MgZnO2 (P3m1), +0.5% biaxial strain in the (0001) plane by PET-OMat-S+D3(BJ) (machine-learned potential) -> volume 12 Å³ per atom